trigonal CaMg₂Sb₂ [P3̄m1]
functional: SevenNet-l3i5+D3(BJ) (machine-learned potential)
bulk modulus: 44 GPa